{"compound": "zinc-blende MgSe", "space_group": "F-43m", "method": "r2SCAN+rVV10", "energy offset between the first and second valence bands [eV]": 0.00}
{"compound": "orthorhombic Nb2C", "space_group": "No. 58", "method": "r²SCAN", "product of resistivity and electron mean free path along the least favourable axis [×10⁻¹⁶ Ω m²]": 16.8}
{"compound": "monoclinic ThCN", "space_group": "No. 12", "method": "r²SCAN", "bulk modulus [GPa]": 106}
{"compound": "triclinic AgP15", "space_group": "No. 2", "method": "HSE", "calculated electronic band gap [eV]": 1.64}
{"compound": "tetragonal FeInTeO6", "space_group": "No. 102", "method": "r2SCAN+U", "mean Bader basin volume V_Bader of Fe [Å3]": 7.8, "mean Bader basin volume V_Bader of In [Å3]": 11.2, "mean Bader basin volume V_Bader of Te [Å3]": 8.6, "mean Bader basin volume V_Bader of O [Å3]": 12.8}
{"compound": "tetragonal BiAlO3", "space_group": "No. 99", "method": "r²SCAN", "6s-projected electron count per Bi site in the occupied bands": 1.8, "bismuth 6s band centre (filled states only, valence band top at zero) [eV]": -8.72, "6p-projected electron count per Bi site in the occupied bands": 1.3, "bismuth 6p band centre (filled states only, valence band top at zero) [eV]": -4.09, "3p-projected electron count per Al site in the occupied bands": 0.7, "aluminum 3p band centre (filled states only, valence band top at zero) [eV]": -4.76}
{"compound": "rhombohedral AlGeTe", "space_group": "No. 166", "method": "r2SCAN+rVV10", "bulk modulus B [GPa]": 28.7}
{"compound": "MgZr7", "space_group": "Fm-3m", "method": "r²SCAN", "4d-projected electron count per Zr site in the occupied bands": 3.2, "Zr 4d-band center vs. EF (occupied states) [eV]": -1.30}
{"compound": "hexagonal SmAgSi", "space_group": "No. 189", "method": "r²SCAN", "total solar absorptance of an opaque surface [%]": 51, "T_lum (film thickness 10 nm) [%]": 23, "hyperbolic spectral bandwidth Δ(ħω) [eV]": 0.00, "average interband contribution to Im(ε) in the 800–2500 nm range": 20}
{"compound": "orthorhombic Rb4Ag2SbAs", "space_group": "No. 38", "method": "r2SCAN+rVV10", "ΔEf [eV per atom]": -0.46}
{"compound": "monoclinic C8H12CuN6O8", "space_group": "No. 14", "method": "r2SCAN+rVV10", "ΔEf [eV per atom]": -0.30}
{"compound": "tetragonal Fr4PoS", "space_group": "No. 123", "method": "r2SCAN+rVV10", "ΔEf [eV per atom]": -1.08}